DFT results

a-SiO2 slab with 4.1 surface OH per nm², reaction [C4H9O3P]H* + RuCp2 → [C4H9O3P]Ru(C5H5)* + CpH (RuCp2 = bis(cyclopentadienyl)ruthenium) at a full inhibitor layer of butylphosphonic acid (bound by BuPO3H2 + OH* → PC4H10O3* + H2O; 3.4 per nm²), less one molecule per cell,, 1.45 nm² periodic slab model by ωB97M-V//r2SCAN+rVV10 (remark: not checked against measurements; one patch of a glass that a learned potential made; the slab has a lower form) => apparent barrier (transition state vs. separated reactants) 1.41 eV, activation barrier relative to the adsorbed state 2.47 eV, energy change of reaction from isolated reactants to adsorbed products 0.16 eV, reaction energy from the separated reactants to the separated products 1.66 eV